First-principles data

formula  space group  functional  states at the Fermi level per eV per atom of its element (Mn 3d)  states at the Fermi level per eV per atom of its element (Fe 3d)  states at the Fermi level per eV per atom of its element (Co 3d)
tetragonal Mn-Fe-Co compound MnFe3Co4  P4/mmm  DFT-r2SCAN  0.19  0.089  0.075